Computed values

Compound	Space group	Method	Result
monoclinic NaRuO$_5$P	C2/c, no. 15	DFT (r2SCAN)	atomic volume 11 Å³/atom
orthorhombic chromium gallium carbide Cr$_3$GaC(001) surface	Cmcm, no. 63	DFT (r2SCAN)	specific surface energy 1.8 J m⁻²
monoclinic bismuth copper indium oxide Bi$_2$CuInO$_6$	C2/m, no. 12	PET-MAD, harmonic, on a structure that the potential relaxed and DFT didn't	wavenumber of the lowest-lying q = 0 optical phonon computed with an ML potential (negative for an unstable mode) 68 cm⁻¹; MLIP highest zone-center phonon frequency without the non-analytical correction 586 cm⁻¹; lowest cell-doubling zone-boundary phonon frequency (MLIP, imaginary modes shown as negative) 13 cm⁻¹; largest imaginary phonon frequency from a machine-learning potential (given as negative, 0 if none) 0 cm⁻¹; highest phonon frequency from a machine-learned interatomic potential 607 cm⁻¹; ⟨ω$_{ph}$⟩ (ML potential) 266 cm⁻¹
NaLi3N	Fd-3m	DFT (r2SCAN)	calculated density 1.22 g cm⁻³; E$_{compound}$ − E$_{competing}$ phases 221 meV/atom; cohesive energy 2.26 eV atom⁻¹; DOS(E$_F$) 0.01 per eV per atom
tetragonal Y$_2$Ge$_3$N$_4$	P4$_2$/m, no. 84	the learned potential PET-MAD, at its own relaxed structure and not DFT's	volume after relaxation with a machine learning potential 15.78 Å³/atom; MLIP formation energy (MLIP-relaxed structures) -0.631 eV atom⁻¹; ML-potential decomposition energy (negative if stable, all structures relaxed with the same potential) 309 meV/atom
monoclinic silver aluminum sulfide Ag$_5$AlS$_4$	P2$_1$, no. 4	r²SCAN+rVV10	computed minimum direct band gap 0.97 eV
orthorhombic La-Fe-Ga compound La$_2$Fe$_3$Ga$_9$	Cmcm, no. 63	DFT (r2SCAN)	site magnetic moment (max.) 2.49 μ_B; magnetisation μ$_{0M}$ 0.00 T; absolute spin polarisation at the Fermi level 0.00 %; min(E$_{non}$-FM) − E$_{FM}$ -128 meV per magnetic atom
tetragonal cobalt manganese nitride CoMnN	P4/mmm, no. 123	DFT (r2SCAN)	formation enthalpy -0.2 eV atom⁻¹